Calculated properties

zinc-blende gallium monoarsenide, Zr_Ga, total spin moment of 0 μB in the +1 charge state and 1 μB in the 0 charge state by HSE => transition level above valence band (+1/0) 1.03 eV, transition level below conduction band (+1/0) 0.32 eV
trigonal lithium metaniobate, Cu_Nb by HSE (remark: less sure for a partly filled d or f shell; the host's gap is unsure; this method missed its lab check) => transition level above valence band (+3/+1) 1.42 eV, transition level below conduction band (+3/+1) 3.71 eV, transition level above valence band (+1/-2) 1.78 eV, transition level below conduction band (+1/-2) 3.35 eV, transition level above valence band (-2/-3) 2.11 eV, transition level below conduction band (-2/-3) 3.02 eV
monoclinic hafnium(IV) oxide, H_i–In_Hf pair, μ_tot(q = -1) = 1 μB, μ_tot(q = -2) = 0 μB, q = -1 in a metastable atomic configuration by HISS (remark: one charge is never the lowest (negative U); the pair isn't bound at some charges; this method missed its lab check) => transition level above valence band (-1/-2) 3.49 eV, transition level below conduction band (-1/-2) 3.09 eV
interstitially incorporated Ge in amorphous TiO2, energetically preferred site of each cell, arithmetic mean over cells by r²SCAN (remark: not checked against measurements; a learned potential made the glass; a charge between them is left out, as it didn't stay on the guest) => transition level above valence band (+4/+2) 2.39 eV
PbZrO3 (lead(II) zirconate) in Pbam, Ge_Zr by r²SCAN with HSE06 band edges (remark: the carriers may be the host's own; a charge may not be stable; the host's gap is unsure; the carriers probably lie mostly on the host's atoms) => transition level above valence band (+4/0) 0.45 eV, transition level below conduction band (+4/0) 3.41 eV
H-adatom-decorated Ni_W in isolated 1L 2H-WSe2 by r²SCAN+rVV10 with spin–orbit coupling (remark: such values missed their lab check) => transition level above valence band (-1/-2) 1.94 eV, transition level below conduction band (-1/-2) -0.53 eV, transition level relative to the vacuum level (-1/-2) -3.15 eV
hexagonal gallium mononitride, V_Ga–Mg_Ga pair, μ_tot(q = 0) = 0 μB, μ_tot(q = -1) = 1 μB, q = -1 in a metastable atomic configuration by HSE => transition level above valence band (0/-1) 1.90 eV, transition level below conduction band (0/-1) 1.32 eV
GaAl7N8 in Cm, #8, bismuth substitutional on aluminum, alloy with ordered site occupancy, 4b crystallographic site with 4 adjacent nitrogen atoms, 1.89 Å away on average by G0W0 from r²SCAN + r²SCAN relaxation energies (remark: spin-orbit coupling matters here, and is left out; the host's gap may be too narrow; not converged with the cell's size; not checked against measurements) => transition level above valence band (+2/+1) 2.02 eV, transition level above valence band (+1/0) 2.77 eV, transition level above valence band (0/-1) 5.10 eV
α-aluminum(III) oxide, F_O–C_O pair, lowest formation energy configuration for each q by r²SCAN (remark: the pair may not be bound; the spin is unsure; its two charges lie on unlike sites or axes; not checked against measurements) => transition level above valence band (+2/+1) 1.64 eV, pressure coefficient of the transition level's height above the valence band (+2/+1) -8 meV/GPa, pressure coefficient of the transition level's depth below the conduction band (+2/+1) 58 meV/GPa
wurtzite aluminium nitride, H_i–Ti_Al pair, μ_tot(q = +1) = 1 μB, μ_tot(q = 0) = 0 μB, q = +1 in a metastable atomic configuration by HSE (remark: one charge is never the lowest (negative U)) => transition level above valence band (+1/0) 1.28 eV, transition level below conduction band (+1/0) 4.32 eV
alpha-quartz silicon(IV) oxide, Li_i–C_O pair, μ_tot(q = +1) = 2 μB, μ_tot(q = 0) = 1 μB, q = 0 in a metastable atomic configuration by HISS (remark: the pair isn't bound at some charges; this method missed its lab check) => transition level above valence band (+1/0) 4.23 eV, transition level below conduction band (+1/0) 4.74 eV
4H-carborundum, F_i–Mg_Si pair, at the k site of Si, total magnetic moment 1 μ_B for q = 0 and 0 μ_B for q = -1 by DD-r²SCAN => transition level above valence band (0/-1) 1.28 eV, transition level below conduction band (0/-1) 2.22 eV